First-principles data

Calculations on Cr2Si [C2/m] with r2SCAN yield a net magnetization of 0.00 Bohr magnetons per atom.